| formula | symmetry | system | theory | remark | surface energy per unit area [J/m²] | experiment |
|---|---|---|---|---|---|---|
| orthorhombic LaSO | #64 | (110) facet, 8.1 Å thick film | DFT (LDA) | - | 1.20 | - |
| Ta2Nb2BC | P-3m1 | (10-10) surface, 10.8 Å film | DFT (LDA) | - | 3.53 | - |
| orthorhombic SrCaGe | #62 | (001) facet, 4.6 Å thick film | DFT-PBE | - | 0.46 | - |
| hexagonal ReFe3 | #194 | (0001) facet, 10.0 Å thick film | DFT-r2SCAN | doubtful | 3.28 | - |
| SrHf5 | P2/m | (110) surface, 5.6 Å film | DFT-PBEsol | - | 0.98 | - |
| 2H-Au | - | (10-10) facet, 20.2 Å thick film | PBE+D3(BJ) | doubtful: it includes the strain energy of another functional's geometry | 1.36 | Au (Fm-3m): mean surface energy 1.4 J/m² (solid-vapor) |
| alpha-cristobalite-like CO2 | #92 | (100) facet, 10.2 Å thick film | MACE-MPA-0 (machine-learned potential) | - | -0.57 | - |
| monoclinic Sc3In2N5 | #12 | (100) facet, 4.7 Å thick film | DFT-PBEsol | - | 2.98 | - |
| rhombohedral NaInS2 | #166 | (11-20) facet, 3.8 Å thick film | MACE-MPA-0 (machine-learned potential) | - | 0.28 | - |
| NaTl | Fd-3m | (001) surface, 15.0 Å film | DFT-PBEsol | - | 0.41 | - |
| LuF3 | P-3m1 | (11-20) surface, 7.7 Å film | DFT-PBEsol | doubtful: it includes the strain energy of another functional's geometry | 0.47 | - |
| orthorhombic Ti2HfCN2 | #44 | (010) facet, 8.7 Å thick film | DFT (LDA) | doubtful: it includes the strain energy of another functional's geometry | 1.82 | - |
| cubic Ni2InSn | #225 | (110) facet, 4.5 Å thick film | DFT-PBE | - | 0.64 | - |
| C40 VSi2 | #181 | (0001) facet, 10.6 Å thick film | DFT-PBEsol | doubtful: it includes the strain energy of another functional's geometry | 2.48 | - |
| trigonal TaSiC2 | #156 | (11-20) facet, 9.7 Å thick film | PET-OMat-S (machine-learned potential) | - | 1.78 | - |
| Cs2HfCl6 | Fm-3m | (111) surface, 17.9 Å film | optB88-vdW | doubtful: it includes the strain energy of another functional's geometry | 0.19 | - |
| ZrRuN2 | R-3m | (11-20) surface, 8.2 Å film | DFT-PBEsol | - | 3.14 | - |
| monoclinic AlTaO4 | #12 | (001) facet, 6.2 Å thick film | SevenNet-0 (machine-learned potential) | - | 0.66 | - |
| trigonal CrMo3C2N2 | #164 | (11-20) facet, 5.7 Å thick film | MACE-MPA-0 (machine-learned potential) | - | 2.05 | - |
| hcp Sc | P63/mmc | (0001) surface, 10.2 Å film | PET-OMAD-S (machine-learned potential) | - | 1.16 | - |
| trigonal InGaAl2N4 | #156 | (11-20) facet, 6.5 Å thick film | DFT-PBE | doubtful: it includes the strain energy of another functional's geometry | 1.53 | - |
| tetragonal Y2Sc2InN5 | #139 | (110) facet, 4.7 Å thick film | DFT (LDA) | doubtful: it includes the strain energy of another functional's geometry | 1.23 | - |
| hexagonal TiMoGe2 | #187 | (010) facet, 4.5 Å thick film | DFT-r2SCAN | doubtful: it includes the strain energy of another functional's geometry | 1.65 | - |
| cubic MnS2 | #205 | (001) facet, 10.9 Å thick film | DFT-PBEsol | - | 1.21 | - |
| rhombohedral ZnGeN2 | #160 | (11-20) facet, 4.8 Å thick film | PET-OMat-S+D3(BJ) (machine-learned potential) | - | 1.63 | - |
| monoclinic Ti2Mo3 | #12 | (100) facet, 19.0 Å thick film | DFT-PBE | doubtful: it includes the strain energy of another functional's geometry | 2.27 | - |
| tetragonal HfZrN2 | #123 | (110) facet, 4.6 Å thick film | DFT (LDA) | doubtful: it includes the strain energy of another functional's geometry | 2.04 | - |
| tetragonal NiO | #131 | (101) facet, 12.1 Å thick film | RPBE | - | 0.91 | - |
| tetragonal NbAs2 | #139 | (110) facet, 4.8 Å thick film | DFT-r2SCAN | doubtful: it includes the strain energy of another functional's geometry | 0.82 | - |
| rhombohedral InAlO3 | #161 | (11-20) facet, 5.2 Å thick film | PBE+D3 | doubtful: it includes the strain energy of another functional's geometry | 1.46 | - |
| RuNi | R-3m | (11-20) surface, 5.2 Å film | DFT-PBEsol | - | 2.96 | - |
| orthorhombic PdAg2 | #71 | (001) facet, 8.6 Å thick film | PET-MAD-S 1.6 (machine-learned potential) | - | 1.18 | - |